Simulation summary

Task: estimate the r²SCAN result for the Mg_Si-O_i associate in 4H-SiC in P6_3mc (4H structure, net charge -1, Cs-symmetric geometry).
Answer: O-C bond distance at the defect site 1.360 Å and total spin magnetic moment 1 Bohr magnetons

Task: estimate the r²SCAN+rVV10 result for an O atom (in C5H7O; bonded to C, and to 3 Ti of the surface) of reacted acetylacetone (enol) (split into C5H7O (on Ti), O (on Ti) and H (on Ti)) on uncovered (0001) face of titanium (at a coverage of 0.84/nm²) (remark: other products may be lower).
Answer: d(O–C) 1.53 Å, min. O-Ti bond length (to surface) 2.01 Å, maximum bond length r_max(O–Ti_surf) 2.22 Å and vertical distance above the highest heavy atom of the adsorbate-free surface 1.3 Å

Q: What does r²SCAN+rVV10 give for an O atom (bonded to C and Si, and to Ru of the surface; one of 2 alike) of intact adsorbed (3-aminopropyl)triethoxysilane on Ru(0001), with a quarter layer of O in hcp hollows (2×2) (coverage 0.57 per nm²)?
A: The d(O–C) is 1.44 Å, the d(O–Si) is 1.65 Å, the adsorbate–surface O–Ru bond length is 2.51 Å and the vertical distance above the highest heavy atom of the adsorbate-free surface is 1.4 Å.

Q: What does r²SCAN+rVV10 give for an O atom (in C4H11HfO2; bonded to C and Hf; one of 2 alike) of the adsorbed product of the step O-Hf(OEt)3* → O-HfH(OEt)2* + MeCH=O (earlier: Hf(OEt)4 monomer binds at O-H and loses OEt as EtOH) on α-cristobalite SiO2(101) with 4.9 single silanols per nm² (coverage 0.61 per nm²) (remark: the product may have lower forms)?
A: The d(O–C) is 1.40 Å, the d(O–Hf) is 1.89 Å and the vertical distance above the highest heavy atom of the adsorbate-free surface is 2.6 Å.

Task: estimate the r²SCAN+rVV10 result for an O atom (bonded to C, and to Al of the surface) of intact adsorbed acetylacetone (enol) on hydroxylated α-Al2O3(0001), with 5.1 terminal OH and 5.1 bridging OH per nm² (coverage 0.73 per nm²) (remark: a bond of the surface opens).
Answer: d(O–C) 1.26 Å, adsorbate–surface O–Al bond length 1.85 Å and vertical distance above the highest heavy atom of the adsorbate-free surface 0.0 Å

Task: estimate the r²SCAN+rVV10 result for an O atom (in C2H6GaO; bonded to C and Ga, and to Ga of the surface; accepting an H bond from O) of the adsorbed product of the step O-GaMe2* + N2O → O-GaMe(OMe)* + N2 (earlier: GaMe3 binds at O-H and loses Me as CH4) on β-phase Ga2O3 (010) facet with a hydroxyl layer of 5.8 terminally bound and 5.8 bridge-bonded OH per nm² (at a coverage of 0.73/nm²) (remark: the product may have lower forms).
Answer: d(O–C) 1.44 Å, d(O–Ga) 1.89 Å, adsorbate–surface O–Ga bond length 2.13 Å, H···A contact length of the accepted hydrogen bond (D = O) 1.82 Å and vertical distance above the highest heavy atom of the adsorbate-free surface -0.4 Å

Q: What does r²SCAN+rVV10 give for an O atom (in C4H10AlO; bonded to C and Al, and to Hf of the surface) of reacted AlMe2(OiPr) (split into C4H10AlO (on Hf and O) and CH3 (on Hf)) on bare monoclinic HfO2(001) (coverage 0.95 per nm²) (remark: the surface is metastable, as it has a lower form; other products may be lower)?
A: The d(O–C) is 1.49 Å, the d(O–Al) is 1.81 Å, the adsorbate–surface O–Hf bond length is 2.27 Å and the vertical distance above the highest heavy atom of the adsorbate-free surface is 1.0 Å.

Q: What does r²SCAN+rVV10 give for an O atom (bonded to C, and to In of the surface) of intact adsorbed HCOOH on bare InP(110) (coverage 0.68 per nm²)?
A: The d(O–C) is 1.23 Å, the adsorbate–surface O–In bond length is 2.29 Å and the vertical distance above the highest heavy atom of the adsorbate-free surface is 1.1 Å.